First-principles data

Hf2ZrS6 (P-31m) was studied in HSE06@PBE, where its computed smallest direct gap equals 2.564 eV. Within PBEsol, the (0 0 1) surface of tin carbide (SnC) (Fm-3m) (film 9.5 angstroms in thickness) is found to have a mean distance to the nearest neighbour of 2.334 Å, a distance between the film's outermost nuclei of 7.058 Å and a shortest distance between two atoms of 2.313 Å. Within revPBE+D3(BJ), a neutral Mg vacancy (site 2 of 3) in Mg3Al2O6 (R3m) (44-atom cell) is found to have a net spin moment of the cell of 2.001 μB and a largest spin moment on one atom of 0.460 μB. Within PBE, a neutral O vacancy (next to 1 W) in WO3 (P4/nmm) (32-atom cell) (remark: doubtful) is found to have a net spin moment of the cell of 0.422 μB and a largest spin moment on one atom of 0.096 μB. Within MACE-MPA-0 (machine-learned potential), neutral V_Ge (next to 1 Ge and 3 Si) in Ge3Si (P6_3mc) (32-atom host supercell, Ge-rich regime) is found to have a formation energy of 2.6 eV. An isolated sheet of manganese phosphorus triselenide (MnPSe3) (R-3) (2-layer stack) was studied in LDA (remark: not the ground state), where its cleavage energy equals 0.2 J/m2. Experimentally, Fe (Im-3m) has a mean surface energy of 2.1 J/m² (generally measured just below the melting point). Within LDA, bcc iron(0 0 1) surface (film 5.7 angstroms in thickness) (remark: doubtful: it includes the strain energy of another functional's geometry) is found to have a surface energy of 3.5 J/m2. Within PBEsol, tantalum nitride (TaN) (P-3m1) is found to have a density of states within about 0.4 eV of the Fermi level of 0.259 states/eV per atom. Mg2CeLa(1 1 0) surface (Fm-3m) (film 5.4 angstroms in thickness) was studied in PBEsol, where its largest spin moment on one atom equals 0.624 μB, its density of states within about 0.2 eV of the Fermi level equals 3.015 states/eV per atom and its spin polarisation near the Fermi level equals 49.92 %. Within revPBE, the (001) surface of HfNi4As2 (P42/mnm) (3.8 Å film) is found to have a work function of 4.3 eV. Within PBE, ScAg2(1 0 0) surface (I4/mmm) (film 8.9 angstroms in thickness) is found to have a surface energy of 1.4 J/m2. As measured, CdSe (F-43m) has a Young's modulus of 53 GPa (film, on GaSb (211)B substrate, nanoindentation). As measured, CdSe (P63mc) has a hole mass of 0.6 m_e and a shear modulus of 15.3 GPa. Within r2SCAN, zinc blende cadmium selenide (F-43m) is found to have a hole mass (harmonic mean over directions) of 0.228 m_e, a shear modulus (Hill average) of 15.17 GPa, a Young's modulus (Hill average) of 41.50 GPa, an elastic constant C11 of 63.52 GPa, an elastic constant C12 of 46.52 GPa and an elastic constant C44 of 22.36 GPa. L12 PtAu3 was studied in LDA (remark: doubtful), where its density of states within about 0.4 eV of the Fermi level equals 0.438 states/eV per atom. Within PBEsol+D3(BJ), orthorhombic barium bromide(0 0 1) surface (film 14.8 angstroms in thickness) is found to have an electron affinity of 1.5 eV. Within PBE, P_S in Cd2SSe (P3m1) (1 of 9 replaced) is found to have a lattice constant a of 4.287 Å, a lattice constant c of 7.026 Å, a mean distance from the doped site to its 4 nearest neighbours of 2.525 Å and a change in volume per atom of 0.059 %. Within r²SCAN+D3(BJ), Al substituting for Ge (site 2 of 2) in a sheet of GeAsSe (1 in 8) is found to have an electron affinity of 5.8 eV. Fe substituting for Sc in ScAl2N3 (P63mc) (1 in 6) was studied in r2SCAN (remark: doubtful: it includes the strain energy of another functional's geometry), where its substitution energy equals 3.3 eV. Within PBE, HfZrTiN3 (Imm2) (remark: doubtful: it includes the strain energy of another functional's geometry) is found to have a formation energy of -1.9 eV/atom. Within PBE, AlBP2(0 1 0) surface (Cm) (film 6.6 angstroms in thickness) is found to have an ionization potential of 5.1 eV. Sn3SiGe2O12 (P2) was studied in r2SCAN, where its mean distance from Si to its 4 nearest neighbours equals 1.624 Å and its mean distance from Ge to its 4 nearest neighbours equals 1.746 Å. Within PBEsol, an isolated sheet of MnBi2Te4 (R-3m) (2-layer stack) is found to have a magnetic moment of 0.7 μB/atom. Neutral V_Al (site 5 of 5) in WMoAl10 (P312) (36-atom supercell, referenced to the pure elements) was studied in PET-OMAD-S (machine-learned potential), where its formation energy equals 1.6 eV. Within PW91, MgCd7S4Te2Se2 (Pm) is found to have an electron effective mass of 0.10 m_e. In substituting for Cd (next to 1 S and 3 Te) in Cd2Zn3S3Te2 (R3m) (25% In) was studied in PBE+D3(BJ) (remark: doubtful), where its net spin moment of the cell equals 0.385 μB and its largest spin moment on one atom equals 0.112 μB. The (10-10) surface of wurtzite AlN (P63mc) (8.1 Å film) was studied in PBE (remark: doubtful: it includes the strain energy of another functional's geometry), where its surface energy equals 2.2 J/m2. HgZnSSe (R3m) was studied in LDA, where its volume equals 23 Å³/atom. When bulk MoN (hexagonal, ordered, P63mc) is measured, the band gap is 0 eV (a metal, no gap). WC-type molybdenum mononitride(11-20) surface (P-6m2) (film 10.0 angstroms in thickness) was studied in PBEsol, where its computed band gap equals 0.0 eV. Experimentally, AsSbS3 (amorphous) has an optical gap of 1.93 eV (film, 298 K, indirect allowed Tauc fit, as-prepared, optical transmission). AsSbS3 (C2/m) was studied in HSE06, where its computed band gap equals 1.3 eV. Within PBE+D3(BJ), NaBiSO (I4_1md) (remark: doubtful: it includes the strain energy of another functional's geometry) is found to have an energy of mixing from NaBiS2 and NaBiO2 in the I41/amd structure of 119.8 meV/atom. CoCu2 (C2/m) was studied in PET-OMat-S (machine-learned potential), where its shear modulus (Hill average) equals 62.09 GPa, its Young's modulus (Hill average) equals 164.5 GPa, its Poisson's ratio (Hill average) equals 0.325, its longitudinal speed of sound in a polycrystal equals 5.167 km/s, its transverse speed of sound in a polycrystal equals 2.632 km/s and its elastic Debye temperature equals 389.1 K. Within WC, a sheet of BiNbSe4 is found to have a computed band gap of 0.0 eV. Within PBEsol, AlScGaN3 (I4mm) is found to have a volume of 10 Å³/atom.